DFT results

r²SCAN gives tetragonal MnNi2Al3 (#123) (remark: not the ground state; doubtful) a shear modulus (Hill average) of 74.63 GPa, a Young's modulus (Hill average) of 187.7 GPa, an elastic constant C11 of 189.6 GPa, an elastic constant C12 of 86.20 GPa, an elastic constant C13 of 112.5 GPa and an elastic constant C33 of 158.5 GPa.